DFT results

We ran DFT-LDA on orthorhombic GeSe2Sn [No. 31] ((010) in-plane biaxial strain of -1.5%) and found that its strain energy per atom is 3.519 meV per atom and its mean biaxial stress (tension positive) is -1.576 GPa.

When hexagonal AlBaSi [No. 187] ((0001) in-plane biaxial strain of -1.5%) is calculated with PET-OMAD-S (machine-learned potential), the strain energy per atom is 5.067 meV per atom and the mean biaxial stress (tension positive) is -2.168 GPa.

We ran CHGNet 0.3.0 (machine-learned potential) on rock-salt SrTe [No. 225] (-1% uniaxial deformation along [111]) and found that its strain energy per atom is 0.138 meV per atom and its σ_uniaxial (tensile > 0) is -0.126 GPa.

We ran PBE+D3(BJ) on orthorhombic Al2BrClSe2 [No. 25] ((001) in-plane biaxial strain of +2.4%) and found that its strain energy per atom is 9.792 meV per atom and its mean biaxial stress (tension positive) is 2.884 GPa.

We ran r2SCAN+rVV10 on akimotoite (MgO3Si) [No. 148] (-2% uniaxial deformation along [0001]) and found that its strain energy per atom is 3.978 meV per atom and its σ_uniaxial (tensile > 0) is -7.354 GPa.

When cubic GeNi4O8Ti [No. 216] ((111) in-plane biaxial strain of +2.25%) is calculated with rigid-ion Morse (force field), the strain energy per atom is 11.12 meV per atom and the mean biaxial stress (tension positive) is 7.349 GPa.

We ran PET-OMat-S (machine-learned potential) on monoclinic S5Se3Sn4 [No. 8] (-3.6% uniaxial deformation along [010]) and found that its strain energy per atom is 6.906 meV per atom and its σ_uniaxial (tensile > 0) is -2.543 GPa.

When orthorhombic GeN4Si2 [No. 74] (strained +1.12% in shear between [010] and [001]) is calculated with GGA-PBEsol, the strain energy per atom is 0.996 meV per atom and the tangential stress is 3.212 GPa.